Calculated properties

* intermetallic Ag6Al (C2/m, no. 12): rev-vdW-DF2 computed band gap 0.00 eV
* gold gallium sulfide AuGaS2 (R-3m, no. 166): LDA compression modulus 90 GPa
* Sr3BAsO3 (P63/mmc, no. 194), cell parameters taken from Ca3BAsO3: HSE06 computed band gap 3.06 eV
* Ge2SnN4 (R3m, no. 160): vdW-DF3-opt2 computed minimum direct band gap 1.009 eV
* barium mercury oxide Ba2HgO3 (R-3m, no. 166): PBEsol stiffness matrix element C13 50.25 GPa, stiffness matrix element C33 135.1 GPa, stiffness matrix element C44 4.91 GPa, Hill-averaged Poisson ratio 0.409, aggregate compressional wave velocity VP 3.465 km s⁻¹, aggregate shear-wave velocity VS 1.358 km s⁻¹
* ordered PbGe0.25Sn0.75 (Amm2, no. 38): PET-MAD-S 1.6 (machine-learned potential) wavenumber of the lowest-lying optical phonon at the Brillouin zone centre (negative if imaginary) 23.63 cm-1
* InGa5P4As2 (P3m1): HSE06 computed minimum direct band gap 1.194 eV, hole conductivity effective mass (directional harmonic mean) 0.264 mₑ, G_VRH 48.41 GPa, Young's modulus (Voigt–Reuss–Hill average) 120.3 GPa, stiffness matrix element C11 148.7 GPa, stiffness matrix element C12 44.43 GPa
* Te4As3PCl4 (P3m1): rVV10 largest normal-mode wavenumber at the simulation cell's Brillouin-zone center 273.4 cm-1, mixing enthalpy with respect to P3m1 TeAsCl and P3m1 TePCl -1.861 meV per atom
* Rb2CAs2 (C2/m, no. 12): PBEsol average high-frequency dielectric constant 4.364, long-wavelength index of refraction (isotropic average) 2.089
* cadmium indium telluride CdIn2Te4 (I4/m, no. 87): PET-OMAD-S (machine-learned potential) wavenumber of the lowest-lying optical phonon at the Brillouin zone centre (negative if imaginary) 30.29 cm-1
* magnesium carbide MgC2 (P42/mnm, no. 136), -0.8% equibiaxial strain in (110): r²SCAN (remark: without LO-TO splitting) ω_max(Γ) 1992 cm-1
* platinum nickel germanide PtNi2Ge3 (P4/mmm, no. 123): r2SCAN+rVV10 atomic volume 13.6 Å³ per atom
* Sc3Sb2S (P-3m1, no. 164): PBEsol N(E) within ~0.2 eV of EF 0.349 states/eV per atom, G_VRH 45.83 GPa, Young's modulus (Voigt–Reuss–Hill average) 115.7 GPa, stiffness matrix element C11 131.3 GPa, stiffness matrix element C12 43.29 GPa, stiffness matrix element C13 63.78 GPa
* magnesium vanadium sulfide MgV2S6 (C2/m, no. 12): PBEsol conduction-band effective mass 1.12 mₑ
* yttrium iron zinc carbide Y2FeZnC (P4/mmm, no. 123), uniaxial strain ∥ [110]: +1.2%: r²SCAN average lateral strain -0.352 %
* Hg7STe6 (R-3m): SevenNet-0 (machine-learned potential) formation energy -0.02 eV atom⁻¹